First-principles data

PBEsol gives Ba2CoN2(001) (I4/mmm) (film 19.0 angstroms in thickness) an E_vac − EF of 1.5 eV.
HSE06 predicts that Au5Ag2(001) (C2/c) (film 3.7 angstroms in thickness) (remark: doubtful) has an E_vac − EF of 4.5 eV.
mBEEF gives a two-dimensional (2D) nanosheet of ZrTi3Te8 an E_vac − EF of 5.2 eV.
r2SCAN+SOC gives Rh8Ni(001) (I4/mmm) (film 5.6 angstroms in thickness) an E_vac − EF of 4.9 eV.
HSE06 predicts that Ca4SnP(101) (P4/mmm) (film 16.4 angstroms in thickness) has an E_vac − EF of 2.0 eV.
vdW-DF2 gives the (110) surface of CoPdNi2 (P4/mmm) (3.6 Å film) an E_vac − EF of 5.3 eV.
r²SCAN predicts that ZnSnSbBi(11-20) (R3m) (film 9.1 angstroms in thickness) has an E_vac − EF of 4.4 eV.
PBEsol gives the (010) surface of Ru3Pt2Ag (Cm) (5.4 Å film) an E_vac − EF of 5.0 eV.
r2SCAN+rVV10+SOC gives ScPt4Al3(11-20) (R-3m) (film 10.7 angstroms in thickness) an E_vac − EF of 4.8 eV.
PBEsol predicts that BaPd4Ge4(001) (I4/m) (film 4.8 angstroms in thickness) has an E_vac − EF of 4.7 eV.
BEEF-vdW predicts that La4In3(10-10) (R-3) (film 8.4 angstroms in thickness) has an E_vac − EF of 3.3 eV.
TASK gives the (110) surface of TaNiAl2 (P4/mmm) (4.0 Å film) (remark: doubtful) an E_vac − EF of 4.1 eV.
HSE06 gives In2AlF6(010) (C2/m) (film 14.5 angstroms in thickness) (remark: doubtful) an E_vac − EF of 5.6 eV.
TASK predicts that the (100) surface of FrAlGe (P4/nmm) (10.8 Å film) has an E_vac − EF of 1.8 eV.
PBEsol gives a thin film exposing the (11-20) face of PdNi (about 8 Å thick, with ruthenium in place of the outermost palladium) an E_vac − EF of 4.6 eV.
HSE06 predicts that a thin film exposing the (001) face of VMo (thickness ≈ 12 Å, indexed as {100} in the underlying cubic cell, Re substituted for the outermost Mo) has an E_vac − EF of 4.0 eV.
HSE06 predicts that YRhZn(10-10) (P-62m) (film 12.2 angstroms in thickness) has an E_vac − EF of 3.0 eV.
r²SCAN gives ZrTa2N(100) (P4/nmm) (film 6.6 angstroms in thickness) an E_vac − EF of 3.7 eV.
HSE06 predicts that the (101) surface of AuPb3 (I-42m) (8.0 Å film) has an E_vac − EF of 3.7 eV.
r2SCAN+D3(BJ)+SOC predicts that the (11-20) surface of KPtF6 (R-3m) (11.4 Å film) has an E_vac − EF of 8.4 eV.
r2SCAN+rVV10 gives Mg2Rh2Al(100) (P4/mbm) (film 6.3 angstroms in thickness) an E_vac − EF of 3.9 eV.
PBEsol gives TaFeRhZn(110) (F-43m) (film 4.2 angstroms in thickness) an E_vac − EF of 4.6 eV.
PBEsol predicts that the (110) surface of Fe4GaAl5 (P4/mmm) (8.2 Å film) has an E_vac − EF of 4.5 eV.
HISS predicts that Au2InSn(11-20) (R3m) (film 7.9 angstroms in thickness) has an E_vac − EF of 4.4 eV.
HSE06 predicts that YPd2Ge2(100) (I4/mmm) (film 6.3 angstroms in thickness) has an E_vac − EF of 4.2 eV.
LDA gives V substituting for Fe in a sheet of Fe2NiTe2 (1 in 8) an E_vac − EF of 4.3 eV.
TM gives a thin film exposing the (100) face of Ti2ZnAl3 (~8 Å thick, indexed on the ordered crystal's axes, outermost Al replaced by Sn) an E_vac − EF of 4.4 eV.
LDA predicts that a two-dimensional (2D) nanosheet of Hf2Se3Te (Pm) (1-layer slab) has an E_vac − EF of 5.2 eV.
HSE06 predicts that the (010) surface of Ta2Mo2C3 (C2/m) (7.7 Å film) has an E_vac − EF of 3.9 eV.
PBEsol predicts that Ta2AuAl(110) (P4mm) (film 8.0 angstroms in thickness) has an E_vac − EF of 4.6 eV.
LDA predicts that a thin film exposing the (001) face of LaZn2In (~8 Å thick, indexed on the ordered crystal's axes) has an E_vac − EF of 3.8 eV.
r2SCAN+D3(BJ) predicts that a neutral Nb-on-Mo antisite (site 2 of 2) in a sheet of NbMo2Se6 (27-atom cell) has an E_vac − EF of 5.6 eV.